With r²SCAN+rVV10//rev-vdW-DF2, we obtain for solid Zn(tBu)2 (molecular crystal, space group Pnma, 4 formula units per primitive cell) (remark: the same calculation in rev-vdW-DF2 missed its lab check on differences between like compounds; melting and decomposition are ignored; a very soft mode may overstate the entropy and pressure) a log10 of the vapor pressure in Pa (-25 °C) of -1.2, a log10 of the vapor pressure in Pa (25 °C) of 1.6, a log10 of the vapor pressure in Pa (75 °C) of 3.5 and a sublimation temperature at a vapor pressure of 1 Torr of 311 K. With r²SCAN-D4//rev-vdW-DF2, we obtain for solid In2(C7H17N2O)2(Me)4 (C7H17N2O has SMILES CN(C)CC([O-])CN(C)C) (molecular crystal, space group P-1, 1 formula unit per primitive cell, an ordered model of a disordered crystal) (remark: the same calculation in rev-vdW-DF2 missed its lab check on differences between like compounds; melting and decomposition are ignored; this method overstates metal-organics' vapor pressures, on average over tenfold; a very soft mode may overstate the entropy and pressure) a log10 of the vapor pressure in Pa (25 °C) of -4.7, a log10 of the vapor pressure in Pa (150 °C) of 1.8, a log10 of the vapor pressure in Pa (200 °C) of 3.4, a log10 of the vapor pressure in Pa (250 °C) of 4.7 and a sublimation temperature at a vapor pressure of 1 Torr of 433 K. With r²SCAN-D4//rev-vdW-DF2, we obtain for solid Si2I6 (molecular crystal, space group Pnma, 4 formula units per primitive cell) (remark: the same calculation in rev-vdW-DF2 missed its lab check on differences between like compounds; melting and decomposition are ignored) a log10 of the vapor pressure in Pa (25 °C) of 0.0, a log10 of the vapor pressure in Pa (150 °C) of 4.4, a log10 of the vapor pressure in Pa (200 °C) of 5.5, a log10 of the vapor pressure in Pa (250 °C) of 6.4 and a sublimation temperature at a vapor pressure of 1 Torr of 347 K. With r²SCAN+rVV10//rev-vdW-DF2, we obtain for solid Ir4F20 (molecular crystal, space group P21/c, 2 formula units per primitive cell, hypothetical packing copied from the Rh analogue) (remark: the same calculation in rev-vdW-DF2 missed its lab check on differences between like compounds; melting and decomposition are ignored; the crystal's vibrations may need more k-points) a log10 of the vapor pressure in Pa (25 °C) of -8.9, a log10 of the vapor pressure in Pa (50 °C) of -6.8, a log10 of the vapor pressure in Pa (100 °C) of -3.4, a log10 of the vapor pressure in Pa (150 °C) of -0.8 and a sublimation temperature at a vapor pressure of 1 Torr of 501 K. With r²SCAN+rVV10//rev-vdW-DF2, we obtain for solid CH3BCl5NSi (SMILES CN(B(Cl)Cl)[Si](Cl)(Cl)Cl) (P21/m molecular crystal with 2 formula units in the primitive unit cell) (remark: the same calculation in rev-vdW-DF2 missed its lab check on differences between like compounds; melting and decomposition are ignored) a log10 of the vapor pressure in Pa (0 °C) of 0.5, a log10 of the vapor pressure in Pa (25 °C) of 1.7, a log10 of the vapor pressure in Pa (50 °C) of 2.8, a log10 of the vapor pressure in Pa (100 °C) of 4.4 and a sublimation temperature at a vapor pressure of 1 Torr of 307 K. Calculations on solid Mo(C8H10)(CO)3 (C8H10 has SMILES Cc1cccc(C)c1) (hypothetical P21/m molecular crystal with 2 formula units in the primitive cell, packing taken from the Cr analog) with PBE0-D4//rev-vdW-DF2 (remark: the same calculation in rev-vdW-DF2 missed its lab check on differences between like compounds; melting and decomposition are ignored; this method overstates metal-organics' vapor pressures, on average over tenfold) yield a log10 of the vapor pressure in Pa (25 °C) of -1.4, a log10 of the vapor pressure in Pa (75 °C) of 1.1, a log10 of the vapor pressure in Pa (125 °C) of 2.9, a log10 of the vapor pressure in Pa (175 °C) of 4.3 and a sublimation temperature at a vapor pressure of 1 Torr of 375 K. Calculations on BiBr3(cr) (P21/c molecular crystal with 4 formula units in the primitive unit cell) with r²SCAN+rVV10//rev-vdW-DF2 (remark: the same calculation in rev-vdW-DF2 missed its lab check on differences between like compounds; melting and decomposition are ignored; the crystal's bond lengths may be wrong, to judge by measurements; the molecule's bonding changes as it leaves the crystal) yield a log10 of the vapor pressure in Pa (25 °C) of -6.8, a log10 of the vapor pressure in Pa (200 °C) of 1.2, a log10 of the vapor pressure in Pa (250 °C) of 2.5, a log10 of the vapor pressure in Pa (300 °C) of 3.5 and a sublimation temperature at a vapor pressure of 1 Torr of 509 K.